crystal	case	functional	remark	result
amorphous multicomponent oxide with In, Ga and Zn cations in a mole ratio of 2:1:3	O atom (neighbours Zn at 1.94 Å (which has 5 O), Zn at 2.01 Å (4 O), In at 2.21 Å (6 O), In at 2.21 Å (5 O); 3.73 Å from the defect) at an O vacancy (charge 0; the missing O was bonded to 1 Ga and 3 Zn; nearest metals Ga at 1.6 Å, Zn at 1.7 Å, Zn at 1.9 Å, Zn at 2.4 Å and Zn at 3.4 Å), spectrum broadened by 1 eV, photon energies calibrated using the experimental ZnO peak	LAK with a full core hole on r2SCAN geometries	such values missed their lab check; a learned potential made the glass	rising-edge energy at 0.25 Mb in the O K-edge absorption spectrum 531.64 eV; O K-edge XAS centroid (528–548 eV) 538.31 eV; location of the 1st of 3 maxima in the O K-edge absorption cross-section 533.5 eV; O K-edge NEXAFS peak energy (2nd peak out of 3) 537.9 eV; O K-edge absorption peak energy (3rd of 3 peaks) 544.7 eV
low-density a-InGaZnO₄ model with ρ = 5.53 g·cm⁻³	O atom (of a hydroxyl; neighbours In at 2.19 Å (which has 6 O), In at 2.20 Å (6 O), Zn at 2.27 Å (4 O); H at 0.981 Å; 0.98 Å from the defect) at interstitial H (charge +1; as a hydroxyl; nearest metals In at 2.6 Å, In at 2.6 Å, Zn at 2.8 Å, Ga at 3.0 Å and Ga at 3.0 Å), spectrum broadened by 1 eV, photon energies calibrated using the experimental ZnO peak	LAK with a full core hole on r2SCAN geometries	such values missed their lab check; a learned potential made the glass	rising-edge energy at 0.25 Mb in the O K-edge absorption spectrum 533.62 eV; O K-edge XAS centroid (528–548 eV) 538.96 eV; location of the 1st of 2 maxima in the O K-edge absorption cross-section 535.9 eV; O K-edge NEXAFS peak energy (2nd peak out of 2) 542.0 eV